First-principles data

Calculations on an O vacancy close to the interface of polar 4H-SiC surfaces with nitrided SiO2 (2.3 Å into the amorphous SiO2 from interface 1, the Si face, (0001), of 4H-SiC against nitrided SiO2, total charge 0, reaction: among the atoms of Si-Si + HF, a step that breaks Si-Si and F-H and forms Si-H, Si-H and Si-F) with HSE06 + transition-state theory with a kT/h prefactor (remark: one path at one site in one model; a more direct path may be much lower; not checked against measurements) yield a log10 of the zero-point-corrected forward rate per second (at 125 °C) of -5.9, a log10 of the zero-point-corrected forward rate per second (at 400 °C) of 2.0, a log10 of the zero-point-corrected reverse rate per second (at 125 °C) of -3.7 and a log10 of the zero-point-corrected reverse rate per second (at 400 °C) of 3.3. With RPBE + transition-state theory with a kT/h prefactor, we obtain for a Si dangling bond back-bonded to three O atoms near the Si(001)/SiO2 interface, model 3 (3.6 Å into the amorphous SiO2 from interface 2, total charge 0, reaction: Si-H + NH3 → Si-NH2 + H2) (remark: one path at one site in one model; the reactants have a lower arrangement; not checked against measurements) a log10 of the zero-point-corrected forward rate per second (at 125 °C) of -0.1 and a log10 of the zero-point-corrected forward rate per second (at 400 °C) of 5.4.